Calculated properties

- acetylacetone (enol) adsorbed on dried amorphous SiO2, with strained, exposed Si and 1.4 free OH per nm², coverage 0.69 per nm², reacted: split into C5H7O2 (on Si) and H (on O), 1 O-H bond opened: r²SCAN+rVV10 (remark: this method missed its lab check; one small patch, and a learned potential made the glass; the surface is metastable, as it has a lower form; other products may be lower) adsorption energy with surface reaction, referenced to the gas-phase molecule (exothermic negative) -2.64 eV
- SiH3/Si(100)-(2×1)-Cl (one Cl bonded to each dimer atom), coverage 0.85 per nm², reacted: SiH3Cl (with Cl from the surface, unbound): r²SCAN+rVV10 (remark: not checked against measurements; other products may be lower) adsorption energy with surface reaction, referenced to the gas-phase molecule (exothermic negative) -0.77 eV